Calculated properties

HSE06 hybrid DFT gives ZrTiSb (P4/nmm) an E_form of -0.77 eV atom⁻¹.
DFT (PBEsol) gives Mg2V3O8 (P63mc) (remark: doubtful: the cells may differ in a second way, such as a distortion that only some of them made, so their differences needn't come from the stated change) an E_form of -2.53 eV atom⁻¹.
vdW-DF-C09 gives SrCO3 (Imm2) an E_form of -2.52 eV atom⁻¹. Experiment gives SrCO3 (Pnma) a formation enthalpy of -1218.4 kJ/mol (298 K).
r2SCAN meta-GGA predicts that Co4HfNbSi4 (Cmmm) has an E_form of -0.60 eV atom⁻¹.
BEEF-vdW predicts that AgGaP2Se5S (P1) has an E_form of -0.23 eV atom⁻¹.
vdW-DF-cx gives MoIr4Al3 (P4/mmm) (remark: doubtful: it includes the strain energy of another functional's geometry) an E_form of -0.61 eV atom⁻¹.
r2SCAN+D4 predicts that Cs4AuBr3 (Cmmm) has an E_form of -1.67 eV atom⁻¹.
HSE06 hybrid DFT predicts that ZrTiGe2Si2 (C2/m) (remark: doubtful: it includes the strain energy of another functional's geometry) has an E_form of -0.29 eV atom⁻¹.
DFT (PBEsol) predicts that Al3P2As (C222) has an E_form of -0.52 eV atom⁻¹.
MACE-MPA-0 (machine-learned potential) predicts that Ti3Zn2Al (Cmmm) has an E_form of -0.27 eV atom⁻¹.
PET-MAD-S 1.6 (machine-learned potential) gives AgGa2BiSe2 (I-4m2) an E_form of -0.29 eV atom⁻¹.
PET-MAD-S 1.6 (machine-learned potential) gives BaCuAgSnS3Se (P1) an E_form of -0.94 eV atom⁻¹.